DFT results

first TS of acid hydrolysis of the In–P bond of In(OH)2(H2O)–PH2 (InP cluster model) with H3O⁺ in aqueous solution, 2 further explicit waters, etchant at 1 mol/L, hydrolysis; at this point: 3 H transfers | ωB97M-V/SMD//B3LYP-D4 | Wiberg bond index of the In–P bond to the leaving group 0.73 | intrinsic atomic orbital (IAO) charge on the In center 1.45 e | IAO charge q(P) of the leaving atom -0.04 e
the fourth intermediate in the aqueous cleavage of the In-P bond of In(OH)2(H2O)-PH2 (a cluster model of InP) by acetic acid, 3 further explicit waters, etchant at 1 mol/L, a path on which the metal first binds the new group; at this point: with the bond whole and a new group other than water on the metal | ωB97M-V/SMD//B3LYP-D4 | Wiberg bond index of the In–P bond to the leaving group 0.45 | intrinsic atomic orbital (IAO) charge on the In center 1.45 e | IAO charge q(P) of the leaving atom 0.20 e